r2SCAN gives HfInPdRh in F-43m a colour CIELAB (L*) of 66, a colour CIELAB (a*) of -3, a colour CIELAB (b*) of -10 and a colour CIELAB (C*) of 10.
r2SCAN predicts that BaGeNi in Pnma has a colour CIELAB (L*) of 71, a colour CIELAB (a*) of 0.00, a colour CIELAB (b*) of 7 and a colour CIELAB (C*) of 7.
r2SCAN gives CaInNi in Pnma a colour CIELAB (L*) of 81, a colour CIELAB (a*) of -3, a colour CIELAB (b*) of 2 and a colour CIELAB (C*) of 4.
r2SCAN gives Au3BiSi in Pmn2_1 a colour CIELAB (L*) of 83, a colour CIELAB (a*) of 0.00, a colour CIELAB (b*) of -1 and a colour CIELAB (C*) of 1.
r2SCAN gives AgAu3Y2 in P4mm a colour CIELAB (L*) of 76, a colour CIELAB (a*) of 6, a colour CIELAB (b*) of 3 and a colour CIELAB (C*) of 7.
r2SCAN predicts that NbSb in P2_13 has a colour CIELAB (L*) of 75, a colour CIELAB (a*) of 0.00, a colour CIELAB (b*) of 5 and a colour CIELAB (C*) of 5.
r²SCAN+rVV10 gives Bi3La4N2Sr2 in I4/mmm a colour CIELAB (L*) of 65, a colour CIELAB (a*) of 2, a colour CIELAB (b*) of -8 and a colour CIELAB (C*) of 8.
r2SCAN predicts that CoMnZn in I4mm has a colour CIELAB (L*) of 75, a colour CIELAB (a*) of 1, a colour CIELAB (b*) of 0.00 and a colour CIELAB (C*) of 1.
r2SCAN gives Pd6S in P-31c a colour CIELAB (L*) of 79, a colour CIELAB (a*) of 2, a colour CIELAB (b*) of 5 and a colour CIELAB (C*) of 5.
r2SCAN predicts that Ba3O9ScTi2 in P-3m1 has a colour CIELAB (L*) of 44, a colour CIELAB (a*) of 0.00, a colour CIELAB (b*) of -4 and a colour CIELAB (C*) of 4.
r2SCAN predicts that InP2S3Sc6 in C2/m has a colour CIELAB (L*) of 69, a colour CIELAB (a*) of 3, a colour CIELAB (b*) of 7 and a colour CIELAB (C*) of 7.
r2SCAN gives Ag2TeO4 in Fddd a colour CIELAB (L*) of 51, a colour CIELAB (a*) of -3, a colour CIELAB (b*) of 5 and a colour CIELAB (C*) of 6.
r2SCAN gives Ir2PdSc3 in P4/mmm a colour CIELAB (L*) of 76, a colour CIELAB (a*) of 4, a colour CIELAB (b*) of 17 and a colour CIELAB (C*) of 17.
r2SCAN predicts that In5NiY3 in P-62m has a colour CIELAB (L*) of 75, a colour CIELAB (a*) of 2, a colour CIELAB (b*) of -2 and a colour CIELAB (C*) of 3.
r2SCAN gives Co3Si7Sr in R-3c a colour CIELAB (L*) of 76, a colour CIELAB (a*) of 0.00, a colour CIELAB (b*) of 0.00 and a colour CIELAB (C*) of 0.00.
r2SCAN gives Ga3Ir2Ru in Cmmm a colour CIELAB (L*) of 71, a colour CIELAB (a*) of 1, a colour CIELAB (b*) of -1 and a colour CIELAB (C*) of 1.
r2SCAN predicts that SrYAg2 in Amm2 has a colour CIELAB (L*) of 80, a colour CIELAB (a*) of 1, a colour CIELAB (b*) of 10 and a colour CIELAB (C*) of 10.
r2SCAN predicts that Pd4Pt in I4/m has a colour CIELAB (L*) of 88, a colour CIELAB (a*) of 1, a colour CIELAB (b*) of 3 and a colour CIELAB (C*) of 3.
r2SCAN predicts that LaAu4Cd2 in I4/mmm has a colour CIELAB (L*) of 82, a colour CIELAB (a*) of -2, a colour CIELAB (b*) of 5 and a colour CIELAB (C*) of 5.
r2SCAN predicts that Ba2MgSn3 in Cm has a colour CIELAB (L*) of 74, a colour CIELAB (a*) of -2, a colour CIELAB (b*) of -1 and a colour CIELAB (C*) of 2.
r2SCAN gives LuMn2Si2 in I4/mmm a colour CIELAB (L*) of 75, a colour CIELAB (a*) of 3, a colour CIELAB (b*) of 1 and a colour CIELAB (C*) of 3.
r2SCAN predicts that LaPd9Zr2 in P4/mmm has a colour CIELAB (L*) of 82, a colour CIELAB (a*) of -3, a colour CIELAB (b*) of 0.00 and a colour CIELAB (C*) of 3.
r2SCAN gives Cr4NbTa in F-43m a colour CIELAB (L*) of 85, a colour CIELAB (a*) of -2, a colour CIELAB (b*) of 1 and a colour CIELAB (C*) of 2.
r2SCAN predicts that CSbY2 in R-3m has a colour CIELAB (L*) of 76, a colour CIELAB (a*) of -3, a colour CIELAB (b*) of 4 and a colour CIELAB (C*) of 5.